DFT results

A C atom (bonded to O and 2 C, and to Si of the surface) of intact adsorbed acetone on bare Pnma-NiSi(010) (shortest cell edge along b) (areal coverage of 0.89 per square nanometer) was studied in r2SCAN ΔSCF on r2SCAN+rVV10 geometries (remark: not checked against measurements; the thin slab distorts; the surface is metastable, as it has a lower form), where its core-level C 1s binding-energy shift (relative to C bonded to O and 2 C in gaseous acetone, after adding the adsorbate-free surface's work function) equals -3.63 eV, its initial-state part of the C 1s shift (relative to C bonded to O and 2 C in gaseous acetone, after adding the adsorbate-free surface's work function) equals -0.17 eV and its final-state (screening) part of the C 1s shift (relative to C bonded to O and 2 C in gaseous acetone, after adding the adsorbate-free surface's work function) equals -3.46 eV.
the elementary step MoH2* + * → MoH* + H* on Mo(111) was studied in rev-vdW-DF2, where its Mo-H bond length in the transition state (breaking bond) equals 3.12 angstrom, its magnitude of the TS imaginary frequency with the slab atoms held fixed equals 133 cm^-1, its q_ads(TS), net Bader charge equals -0.73 e and its E_ZPE(TS) − E_ZPE(IS) equals -0.06 eV.